RPBE on r²SCAN+rVV10 geometries gives the short-circuited TiN(111)/Pca2_1-Hf0.5Zr0.5O2(001)/TiN(111) heterostructure with each electrode terminated by its Ti plane (8 cation planes thick, ordered alloy, rock-salt TiN strained to fit the film, abrupt single-domain model, polarization counted from cubic fluorite, with 1/2 O removed for each outermost cation at its top interface) (remark: not checked against measurements; such voltages were far off in lab checks, mostly with the wrong sign) a built-in potential difference at zero D field (electron SBH, top minus bottom) of 0.09 V.